We ran PBEsol on BaSrIrO4 (space group I4mm) and found that its density of states within about 0.2 eV of the Fermi energy is 0.535 states/eV per atom.

When Sn₂SeCTe₅ (space group P3m1) (at 2 GPa) is calculated with LDA (remark: doubtful), the density of states within about 0.2 eV of the Fermi energy is 0.224 states/eV per atom.

When CuCdInO₃ (space group P3m1) (at 20 GPa) is calculated with r²SCAN, the density of states within about 0.2 eV of the Fermi energy is 0.289 states/eV per atom.

We ran PBEsol on GaAlNAs (space group P3m1) and found that its density of states within about 0.2 eV of the Fermi energy is 0.103 states/eV per atom.

When Ir2NiCu (space group I4/mmm) (on the lattice of Co2NiCu) is calculated with WC, the density of states within about 0.2 eV of the Fermi energy is 1.240 states/eV per atom, the mean Fermi speed is 3.631 10⁵ m/s and the maximum local spin moment is 0.000 μB.

When GeSi₃C₄ (space group Cm) (-2% biaxial strain in the (001) plane) is calculated with PBEsol, the density of states within about 0.2 eV of the Fermi energy is 0.172 states/eV per atom.

We ran rev-vdW-DF2 on TaMoTe4 (space group Pm) and found that its density of states within about 0.2 eV of the Fermi energy is 0.586 states/eV per atom.

When half-Heusler MgCuSn is calculated with LDA, the density of states within about 0.2 eV of the Fermi energy is 0.329 states/eV per atom and the mean Fermi speed is 10.20 10⁵ m/s.

We ran LDA on IrPtSi₂ (space group P2₁/m) (+1% biaxial strain in the (010) plane) and found that its density of states within about 0.2 eV of the Fermi energy is 0.157 states/eV per atom, its strain-induced change in total energy is 3.342 meV per atom and its half-trace of the in-plane stress tensor (compression negative) is 3.587 GPa.

We ran PBE on TmMg (space group Pm-3m) (remark: doubtful: the average over energy may be far from the value at the Fermi level itself, and can even change the other way) and found that its density of states within about 0.2 eV of the Fermi energy is 4.133 states/eV per atom, its mean Fermi speed is 0.952 10⁵ m/s and its DOS spin polarization near E_F is -79.78 %.

When PbGeMo₂Te₆ (space group R3) (+3% biaxial strain in the (0001) plane) is calculated with rev-vdW-DF2, the density of states within about 0.2 eV of the Fermi energy is 0.409 states/eV per atom, the DOS spin polarization near E_F is 72.76 %, the maximum local spin moment is 1.913 μB, the strain-induced change in total energy is 11.26 meV per atom and the half-trace of the in-plane stress tensor (compression negative) is 2.135 GPa.

When Cu₂As (space group P4/nmm) is calculated with PBEsol, the density of states within about 0.2 eV of the Fermi energy is 0.327 states/eV per atom.